With DFT (r2SCAN), we obtain for NiCo5Se8 [F-43m] a Ni–Se nearest-neighbor distance of 2.31 angstrom and a Co–Se nearest-neighbor distance of 2.33 angstrom. With r2SCAN+U, we obtain for Sr2ScWO6 [P21/c] a W–O nearest-neighbor distance of 1.92 angstrom, a Sc–O nearest-neighbor distance of 2.06 angstrom and a Sr–O nearest-neighbor distance of 2.56 angstrom. Calculations on Ac4SbBr5 [C2/m] with r2SCAN+rVV10 yield an Ac–Br nearest-neighbor distance of 3.13 angstrom and an Ac–Sb nearest-neighbor distance of 3.18 angstrom. With DFT (r2SCAN), we obtain for VIr5Al4 [P4/mmm] an Ir–Al nearest-neighbor distance of 2.56 angstrom and a V–Ir nearest-neighbor distance of 2.71 angstrom. With DFT (r2SCAN), we obtain for Li(O2)4 [R-3m] a nearest-neighbour spacing d(O–O) of 1.20 angstrom and a Li–O nearest-neighbor distance of 2.10 angstrom. Calculations on Ti6CoN [P-1] with DFT (r2SCAN) yield a Ti–N nearest-neighbor distance of 2.01 angstrom and a Ti–Co nearest-neighbor distance of 2.38 angstrom. Calculations on Pd2Cu [P63/mmc] with DFT (r2SCAN) yield a Pd–Cu nearest-neighbor distance of 2.49 angstrom and a nearest-neighbour spacing d(Pd–Pd) of 2.60 angstrom. With r2SCAN+rVV10, we obtain for Nb2SiTe4 [P-1] a Si–Te nearest-neighbor distance of 2.71 angstrom and a Nb–Si nearest-neighbor distance of 2.76 angstrom. With DFT (r2SCAN), we obtain for Ti2MoCu [P4/mmm] a Ti–Mo nearest-neighbor distance of 2.68 angstrom and a Ti–Cu nearest-neighbor distance of 2.72 angstrom. With DFT (r2SCAN), we obtain for ScAl3 [P63/mmc] a nearest-neighbour spacing d(Al–Al) of 2.76 angstrom and a Sc–Al nearest-neighbor distance of 2.87 angstrom. With DFT (r2SCAN), we obtain for Hf6NiAs2 [P-62m] a Hf–Ni nearest-neighbor distance of 2.55 angstrom and a Hf–As nearest-neighbor distance of 2.84 angstrom. With r2SCAN+rVV10, we obtain for ordered AgTe0.5S0.5 [P1] an Ag–S nearest-neighbor distance of 2.42 angstrom and a Te–S nearest-neighbor distance of 2.47 angstrom. With r2SCAN+rVV10, we obtain for YAsSe4 [P-1] an As–Se nearest-neighbor distance of 2.29 angstrom and an Y–Se nearest-neighbor distance of 2.85 angstrom. With DFT (r2SCAN), we obtain for GdHS [P-6m2] a Gd–H nearest-neighbor distance of 2.19 angstrom and a Gd–S nearest-neighbor distance of 2.89 angstrom. With DFT (r2SCAN), we obtain for ScAu2Si [Cmcm] an Au–Si nearest-neighbor distance of 2.53 angstrom and a Sc–Si nearest-neighbor distance of 2.85 angstrom. Calculations on Ce(SH)2Br [P21/m] with DFT (r2SCAN) yield a H–S nearest-neighbor distance of 1.34 angstrom, a Ce–S nearest-neighbor distance of 2.99 angstrom and a H–Br nearest-neighbor distance of 3.03 angstrom. With r2SCAN+rVV10, we obtain for In2HfI6 [R-3] a Hf–I nearest-neighbor distance of 2.84 angstrom and an In–I nearest-neighbor distance of 3.42 angstrom. Calculations on CsLiGeP2 [C2/m] with r2SCAN+rVV10 yield a Ge–P nearest-neighbor distance of 2.33 angstrom, a Li–P nearest-neighbor distance of 2.41 angstrom and a Cs–P nearest-neighbor distance of 3.54 angstrom. With DFT (r2SCAN), we obtain for RuIr5Ga6 [Immm] a Ru–Ga nearest-neighbor distance of 2.59 angstrom and an Ir–Ga nearest-neighbor distance of 2.60 angstrom. Calculations on Mn2Rh4Ir3 [C2/m] with DFT (r2SCAN) yield a Mn–Ir nearest-neighbor distance of 2.66 angstrom, a Rh–Ir nearest-neighbor distance of 2.67 angstrom and a Mn–Rh nearest-neighbor distance of 2.68 angstrom. Calculations on NiPtRhO6 [P-31c] with r2SCAN+U yield a Rh–O nearest-neighbor distance of 1.95 angstrom, a Pt–O nearest-neighbor distance of 1.97 angstrom and a Ni–O nearest-neighbor distance of 2.06 angstrom. Calculations on Pd [R-3m] with DFT (r2SCAN) yield a nearest-neighbour spacing d(Pd–Pd) of 2.76 angstrom. Calculations on KRhU2S4 [Cmcm] with DFT (r2SCAN) yield a Rh–S nearest-neighbor distance of 2.34 angstrom, a U–S nearest-neighbor distance of 2.70 angstrom and a K–S nearest-neighbor distance of 3.10 angstrom. Calculations on YMgPt2Si2 [P-3m1] with DFT (r2SCAN) yield a Pt–Si nearest-neighbor distance of 2.43 angstrom, a Mg–Pt nearest-neighbor distance of 2.81 angstrom and an Y–Si nearest-neighbor distance of 3.14 angstrom.